formula	space group	system	method	remark	result	experiment
PdPtSi	F-43m	fixed PtNiSi cell	GGA-PBE	-	density of states within about 0.2 eV of the Fermi level 0.426 states/eV per atom; mean Fermi velocity 6.631 10⁵ m/s	-
Ti₂WHfSi₄	Pm	-	SCAN	-	density of states within about 0.2 eV of the Fermi level 0.499 states/eV per atom	-
NbCrS₄	Cmmm	under uniaxial strain of +2% in the [001] direction	PET-OMat-S (machine-learned potential)	-	volume 19.4 Å³ per atom	-
L12 CdPt₃	-	fixed Pt₃Zn cell	RPBE	-	density of states within about 0.2 eV of the Fermi level 0.876 states/eV per atom	-
BaK₂GeO₄	I-4	at 6 GPa	HSE06@PBE	-	calculated band gap 5.06 eV	-
PtSSe	-	two-dimensional crystal	GGA-PBEsol	doubtful	ionization energy 6.33 eV	-
Sn₂CdZnO₆	R3	-	r²SCAN	doubtful: it includes the strain energy of another functional's geometry	formation energy -1.70 eV per atom	-
CuCo	P4/nmm	-	PET-OMat-S (machine-learned potential)	-	elastic constant C44 101.9 GPa; Poisson's ratio (Hill average) 0.315; longitudinal speed of sound in a polycrystal 5.316 km/s; transverse speed of sound in a polycrystal 2.761 km/s; elastic Debye temperature 409.5 K	-
Mo₃WSe₅Te₃	P3m1	at 8 GPa	HSE06@PBE	-	calculated smallest direct gap 1.524 eV	-
NiPt₃GeSi₃	Pm	at 4 GPa	r²SCAN	-	calculated band gap 0.00 eV	-
TiSiC₂	P3m1	under biaxial strain of +2% in the (0001) plane, other dimensions fixed	LDA	doubtful	hole mass (harmonic mean over directions) 1.435 m_e	-
Y₂PN	P4/mmm	-	PET-OMat-S (machine-learned potential)	-	formation energy -1.40 eV per atom	-
HZO (HfZrO₄)	R-3m	at 4.5 GPa	HSE06@PBE	-	calculated smallest direct gap 5.610 eV	-
VTi₂HfN₄	P2/m	-	LDA	-	magnetic moment 0.00 μB per atom	-
BO2N	Pmm2	-	PET-MAD-S 1.6 (machine-learned potential)	-	volume 9.3 Å³ per atom	-
In₅P₃As₂	I-4m2	-	LDA	doubtful: it includes the strain energy of another functional's geometry	formation energy -0.18 eV per atom	-
tetragonal hafnium oxide	-	-	HSE06@PBE	-	calculated band gap 6.55 eV	HfO2 (phase not stated): band gap 5.65 eV (indirect)
In2Ga3AlN6	Pm	-1.5% biaxial strain in the (001) plane	GGA-PBE	-	longest distance from In to its first shell of neighbours 2.184 Å; strain normal to the (001) plane 0.725 %	-
SnGe₆Si	P3m1	under uniaxial strain of +3% in the [0001] direction	GGA-PBEsol	-	calculated band gap 0.00 eV	-
NiAs-type MoN	P63/mmc	-0.8% biaxial strain in the (11-20) plane	GGA-PBEsol	-	density of states within about 0.2 eV of the Fermi level 0.455 states/eV per atom; mean Fermi velocity 7.068 10⁵ m/s; energy relative to the unstrained cell 3.228 meV/atom; mean in-plane stress, positive in tension -6.285 GPa	-
HfAl₂BaO₆	P4/mmm	-	GGA-PBEsol	-	volume 10.4 Å³ per atom	-
SnAl₂BaO₆	P4/mmm	-	GGA-PBEsol	-	density 6.278 g/cm³; mean distance to the nearest neighbour 2.012 Å; lattice constant a 3.809 Å; lattice constant c 7.400 Å; mean distance from the Sn site to its 12 nearest neighbours 2.564 Å	-
GeYSb₃Te₇	P3m1	-	HSEsol	-	calculated band gap 0.60 eV	-
PtNi₂Co	P2/m	-	SevenNet-l3i5 (machine-learned potential)	-	bulk modulus 228 GPa	-
GeTi₂O₄	Fd-3m	-	GGA-PBE	-	magnetic moment 0.23 μB per atom	-
Cu₂NiCo	Pmm2	-	GGA-PBE	-	volume 11.5 Å³ per atom	-
Ga₂Cd₃O₅Cl₂	I4/mmm	-	LDA	-	formation energy -1.51 eV per atom	-
Al₂AgCo	P4/mmm	under uniaxial strain of +2% in the [001] direction	r²SCAN	without LO-TO splitting	highest zone-center phonon 353 cm⁻¹	-
TaVO5	P21/m	at 6 GPa	r²SCAN	-	calculated smallest direct gap 2.061 eV	-
Bi₂Sb₂Se₃Te₃	C2/m	-	SevenNet-l3i5+D3(BJ) (machine-learned potential)	-	volume 30.0 Å³ per atom	-
Ga3AlO6	R3	-1.5% biaxial strain in the (0001) plane	GGA-PBE	-	strain normal to the (0001) plane 0.993 %	-
ZnHgSe₂	P3m1	fixed HgZnS₂ cell	GGA-PBE	without LO-TO splitting	highest zone-center phonon 248 cm⁻¹	-